WC run on Y2VAsO8 (space group I-4m2) (remark: doubtful: it includes the strain energy of another functional's geometry) finished: alloy formation enthalpy from the I41/amd parent compounds YVO4 and YAsO4 = -0.643 meV/atom